According to r²SCAN+rVV10, Hf2SnGeTe6 in Cm has a magnetic moment of 0.00 μB/atom.

At the DFT-r2SCAN level, LaAg2In2 in I4/mmm shows a density of 7.94 g/cm³, an energy above competing phases of 36 meV/atom, a cohesive energy of 3.27 eV/atom and a states at Fermi level of 0.53 per eV per atom.